{"compound": "RbVBr3", "space_group": "P6_3/mmc, No. 194", "method": "GGA-PBEsol", "net magnetic moment [μB per atom]": 0.60}
{"compound": "cubic SrVO3", "space_group": "Pm-3m, No. 221", "method": "HSE", "net magnetic moment [μB per atom]": 0.20}
{"compound": "BaCoSeSO8", "space_group": "Cm", "system": "spins parallel", "method": "PBE0", "net magnetic moment [μB per atom]": 0.25}
{"compound": "Co3NiAl2", "space_group": "Cm, No. 8", "system": "-1.6% (100) biaxial strain", "method": "HSE", "net magnetic moment [μB per atom]": 0.98}
{"compound": "TiMoTaO6", "space_group": "P-31c, No. 163", "system": "-3% uniaxial strain parallel to [11-20]", "method": "GGA-PBEsol", "net magnetic moment [μB per atom]": 0.32}
{"compound": "VZnCd2Pb3", "space_group": "C2/m, No. 12", "method": "GGA-PBEsol", "remark": "not the ground state", "net magnetic moment [μB per atom]": 0.35}
{"compound": "ZnNi5", "space_group": "P6/mmm, No. 191", "method": "r²SCAN", "net magnetic moment [μB per atom]": 0.48}
{"compound": "TbPtC2", "space_group": "Amm2", "system": "+2% uniaxial strain along [100]", "method": "HSE", "net magnetic moment [μB per atom]": 1.53}
{"compound": "Cs3MnCl5", "space_group": "I4/mcm, No. 140", "method": "mTASK", "net magnetic moment [μB per atom]": 0.56}
{"compound": "PdCo3", "space_group": "P6_3/mmc, No. 194", "system": "120° magnetic order", "method": "GGA-PBEsol", "net magnetic moment [μB per atom]": 0.00}
{"compound": "CdMnTe2", "space_group": "Cm", "method": "TASK", "net magnetic moment [μB per atom]": 0.00}
{"compound": "L12 Fe3Ga", "method": "GGA-PBEsol", "net magnetic moment [μB per atom]": 1.71}
{"compound": "TiNb2Mn3", "space_group": "P4/mmm, No. 123", "method": "GGA-PBEsol", "net magnetic moment [μB per atom]": 0.00}
{"compound": "MoTe2F", "space_group": "R-3m, No. 166", "system": "at the lattice parameters of CrTe2F", "method": "r²SCAN", "net magnetic moment [μB per atom]": 0.52}
{"compound": "CsMnFeO6", "space_group": "P-31m, No. 162", "method": "TPSS", "remark": "not the ground state", "net magnetic moment [μB per atom]": 0.44}
{"compound": "RbMnBiCl6", "space_group": "P312, No. 149", "system": "at the lattice parameters of CsMnBiCl6", "method": "r2SCAN0", "net magnetic moment [μB per atom]": 0.56}